DFT results

According to r²SCAN, TaNbWC2 (P2/m, no. 10) has a polycrystalline longitudinal sound velocity of 6.142 km/s, a transverse elastic wave velocity in the polycrystal of 3.318 km/s and a Debye temperature from elastic constants of 476.8 K.